Calculated properties

GeNTe (C2/m)
functional: r²SCAN+rVV10
number of electrons in occupied 5s states per Te atom: 1.8
Te 5s-band center vs. VBM (occupied states): -11.49 eV
number of electrons in occupied 5p states per Te atom: 4.1
Te 5p-band center vs. VBM (occupied states): -3.09 eV

LaSc5Al3 (P6_3/mcm)
functional: r2SCAN
La-site V_zz: 18.0 ×10²¹ V/m²
quadrupole asymmetry parameter for lanthanum: 0.00
size of the La NMR quadrupolar coupling C_Q: 89.9 MHz
highest nuclear quadrupole resonance frequency of lanthanum: 19.3 MHz
Al-site V_zz: 0.72 ×10²¹ V/m²
quadrupole asymmetry parameter for aluminum: 0.97

ZrVAl (P4mm)
functional: r2SCAN
cell volume per atom: 17.4 A^3/atom

Ba6Sr7 (R-3m)
functional: r2SCAN
cell volume per atom: 65.0 A^3/atom

RbK2TlI4 (P2/m)
functional: r²SCAN+rVV10
conduction-band effective mass: 0.59 m_e

AcAg2HgF8 (P-1)
functional: r2SCAN
magnetic moment: 0.08 μB/atom

Y2ZnAs (Amm2)
functional: r2SCAN
ω_p: 2.63 eV
root mean square (RMS) electron velocity on the Fermi surface: 3.71 ×10⁵ m/s
ρλ: 27.8 ×10⁻¹⁶ Ω m²
minimum plasma frequency: 1.57 eV
maximum plasma energy ħω_p: 3.80 eV
electrical resistivity times electron mean free path (ρ·λ) for transport along the best axis: 13.6 ×10⁻¹⁶ Ω m²

Na2Nb3F9 (C2/m)
functional: r2SCAN
Na-site V_zz: -1.89 ×10²¹ V/m²
quadrupole asymmetry parameter for sodium: 0.30
size of the Na NMR quadrupolar coupling C_Q: 4.76 MHz
highest nuclear quadrupole resonance frequency of sodium: 2.42 MHz

Na4Yb2GeP4 (Cc)
functional: r2SCAN
Fermi-level density of states: 0.40 per eV per atom

CaSn2Br6 (C2/m)
functional: HSE06
theoretical smallest direct gap: 3.21 eV
theoretical band gap in the presence of spin-orbit coupling: 3.13 eV
theoretical E_g^dir (with SOC): 3.15 eV

Sc2NbCo2 (Immm)
functional: r2SCAN
d(log moment)/d(log volume): 10.9
incompressibility K: 112 GPa

Rb2Na3IO6 (C2/m)
functional: r2SCAN
number of electrons in occupied 4p states per Rb atom: 5.9
Rb 4p-band center vs. VBM (occupied states): -9.73 eV
number of electrons in occupied 5p states per I atom: 1.5
I 5p-band center vs. VBM (occupied states): -5.34 eV
number of electrons in occupied 2p states per O atom: 5.1
O 2p-band center vs. VBM (occupied states): -1.69 eV